Crystal  System  Method  Remark  Energy of the transition state less that on the clean surface, both relative to the gas [eV]
reaction MoO2(acac)2* → MoO(acac)2* + O* on Mo(110) precovered with 9.1 O per nm²  1.75 nm² cell, acac: acetylacetonate  rev-vdW-DF2  this method missed its lab check on clean surfaces' barriers; the saddle is mainly another motion than the bond's breaking; it binds differently on the clean surface  1.16